DFT results

compound	space group	method	volume [Å³ per atom]
RhPtCd4	I4/mmm, no. 139	PBE	22.0